- H_i defect in amorphous In-Mg-Zn oxide, cation ratio In:Mg:Zn = 3:1:2, averaged over sites, EF = CBM, ½H₂ reference: DFT-r2SCAN (remark: a learned potential made the glass; not checked against measurements) formation energy (charge +1) -0.98 eV, formation energy (charge -1, counting only the hydride at -1) 1.27 eV